Computed values

r²SCAN run on SrGaSi (space group No. 187) finished: mean Bader charge on strontium atoms = 1.34 e, mean Bader charge on gallium atoms = -0.48 e, mean Bader charge on silicon atoms = -0.86 e
r²SCAN run on Na2ZnRh2O6 (space group C2/m) finished: mean Bader charge on sodium atoms = 0.88 e, mean Bader charge on zinc atoms = 1.35 e, mean Bader charge on rhodium atoms = 1.58 e, mean Bader charge on oxygen atoms = -1.04 e
r2SCAN+U+rVV10 run on FeAuBr4 (space group P-42c) finished: mean Bader charge on iron atoms = 1.39 e, mean Bader charge on gold atoms = 0.29 e, mean Bader charge on bromine atoms = -0.42 e
r²SCAN run on Sr2ZnIn4Ga3 (space group No. 115) finished: mean Bader charge on strontium atoms = 1.39 e, mean Bader charge on zinc atoms = -0.23 e, mean Bader charge on indium atoms = -0.27 e, mean Bader charge on gallium atoms = -0.50 e
r²SCAN run on Ni3Pt2 (space group No. 2) finished: mean Bader charge on nickel atoms = 0.28 e, mean Bader charge on platinum atoms = -0.41 e
r2SCAN+rVV10 run on NaC3H2O3N3·H2O (space group No. 2) finished: mean Bader charge on sodium atoms = 0.90 e, mean Bader charge on carbon atoms = 1.97 e, mean Bader charge on oxygen atoms = -1.28 e, mean Bader charge on nitrogen atoms = -1.33 e, mean Bader charge on hydrogen atoms = 0.58 e
r²SCAN run on SrP2O6 (space group No. 2) finished: mean Bader charge on strontium atoms = 1.73 e, mean Bader charge on phosphorus atoms = 3.87 e, mean Bader charge on oxygen atoms = -1.58 e
r²SCAN run on FeRh4Ga5 (space group P4/mmm) finished: mean Bader charge on iron atoms = 0.05 e, mean Bader charge on rhodium atoms = -0.68 e, mean Bader charge on gallium atoms = 0.54 e
r²SCAN run on TaPd6Te (space group No. 123) finished: mean Bader charge on tantalum atoms = 1.66 e, mean Bader charge on palladium atoms = -0.29 e, mean Bader charge on tellurium atoms = 0.07 e
r²SCAN run on Rb2Au2Sn (space group No. 15) finished: mean Bader charge on rubidium atoms = 0.74 e, mean Bader charge on gold atoms = -0.80 e, mean Bader charge on tin atoms = 0.13 e
r²SCAN run on Zr2Bi (space group No. 63) finished: mean Bader charge on zirconium atoms = 0.65 e, mean Bader charge on bismuth atoms = -1.30 e
r2SCAN+rVV10 run on FrPtP (space group No. 14) finished: mean Bader charge on francium atoms = 0.75 e, mean Bader charge on platinum atoms = -0.52 e, mean Bader charge on phosphorus atoms = -0.22 e